Fe on Ga's site next to Li on Ga's site in wurtzite GaN (P63mc) (charge +1, spin 3, about Cs symmetry, nucleus: Ga with 4 N at 1.93 to 1.95 Å, 5.57 Å from the atom with the most spin, mean of 2 alike) was studied in DD-PBE0 on HSE06 geometries (remark: may be spin-contaminated; the isotropic part lacks core polarization), where its Fermi contact term for ⁶⁹Ga equals -16.9 MHz and its dipolar hyperfine coupling T(⁶⁹Ga) (A∥ = A_iso + 2T) equals 0.35 MHz.